Computed values

BaSnP (P4/nmm), Mössbauer signal from 119Sn nuclei / r2SCAN+rVV10 / Sn Mössbauer shift δ (w.r.t. CaSnO3 or SnO2): 2.41 mm/s / Sn quadrupole splitting: 2.04 mm/s / V_zz(Sn): -24.6 ×10²¹ V/m² / EFG asymmetry parameter η at the Sn site: 0.00
Sr2SnS5 (P21212), Mössbauer signal from 119Sn nuclei / r2SCAN / Sn Mössbauer shift δ (w.r.t. CaSnO3 or SnO2): 1.32 mm/s / Sn quadrupole splitting: 1.33 mm/s / V_zz(Sn): -15.7 ×10²¹ V/m² / EFG asymmetry parameter η at the Sn site: 0.35
SnSbTe2 (P4/mmm), Mössbauer signal from 119Sn nuclei / r2SCAN+rVV10 / Sn Mössbauer shift δ (w.r.t. CaSnO3 or SnO2): 3.40 mm/s / Sn quadrupole splitting: -0.03 mm/s / V_zz(Sn): 0.41 ×10²¹ V/m² / EFG asymmetry parameter η at the Sn site: 0.00
SnV4Se8 (C2/m), Mössbauer signal from 119Sn nuclei / r2SCAN / Sn Mössbauer shift δ (w.r.t. CaSnO3 or SnO2): 2.89 mm/s / Sn quadrupole splitting: 0.27 mm/s / V_zz(Sn): -3.11 ×10²¹ V/m² / EFG asymmetry parameter η at the Sn site: 0.58
ZnSn2O2(PO4)2 (Fdd2), Mössbauer signal from 119Sn nuclei / r2SCAN / Sn Mössbauer shift δ (w.r.t. CaSnO3 or SnO2): 0.02 mm/s / Sn quadrupole splitting: 1.64 mm/s / V_zz(Sn): -19.4 ×10²¹ V/m² / EFG asymmetry parameter η at the Sn site: 0.35
Sc2Rh5Sn (Pbam), Mössbauer signal from 119Sn nuclei / r2SCAN / Sn Mössbauer shift δ (w.r.t. CaSnO3 or SnO2): 1.38 mm/s / Sn quadrupole splitting: 0.46 mm/s / V_zz(Sn): -5.07 ×10²¹ V/m² / EFG asymmetry parameter η at the Sn site: 0.72
Pd6InSn (P4/mmm), Mössbauer signal from 119Sn nuclei / r2SCAN / Sn Mössbauer shift δ (w.r.t. CaSnO3 or SnO2): 1.67 mm/s / Sn quadrupole splitting: 0.04 mm/s / V_zz(Sn): -0.51 ×10²¹ V/m² / EFG asymmetry parameter η at the Sn site: 0.00
K2CaSnSe4 (I-42m), 119Sn Mössbauer spectrum / r2SCAN+rVV10 / Sn Mössbauer shift δ (w.r.t. CaSnO3 or SnO2): 1.51 mm/s / Sn quadrupole splitting: 0.18 mm/s / V_zz(Sn): -2.12 ×10²¹ V/m² / EFG asymmetry parameter η at the Sn site: 0.00